Crystal & Symmetry & Functional & Result \\
\hline
K2CrS3 & C2/c & r²SCAN+rVV10 & net magnetization 0.16 T \\
La6RuIrPt2 & R3 & r2SCAN & La 5d orbital occupancy per atom 2.0; mean energy of the filled lanthanum 5d states measured from the Fermi level -2.28 eV; La 4f orbital occupancy per atom 0.2; mean energy of the filled lanthanum 4f states measured from the Fermi level -2.19 eV; Ru 4d orbital occupancy per atom 7.5; mean energy of the filled ruthenium 4d states measured from the Fermi level -1.91 eV \\
CoPtCu & P4/nmm & r2SCAN & N(EF) with SOC 0.57 per eV per atom; cohesion energy calculated with SO coupling 4.64 eV atom⁻¹ \\
half-Heusler yttrium platinum antimonide & - & r2SCAN & minimum platinum–antimony bond distance d_min 2.85 angstrom; minimum yttrium–platinum bond distance d_min 2.85 angstrom \\